Simulation summary

amorphous ternary oxide containing indium and zinc in a mole ratio of 1 to 5, Zn atom (bonded to 4 O; 3.42 Å from the defect) at an O vacancy (charge +2; the missing O was bonded to 4 Zn; nearest metals Zn at 1.9 Å, Zn at 2.0 Å, Zn at 2.1 Å, Zn at 2.9 Å and Zn at 3.3 Å) by LAK on r²SCAN geometries (remark: such values missed their lab check; a learned potential made the glass) => quadrupole coupling C_Q of ⁶⁷Zn 12.5 MHz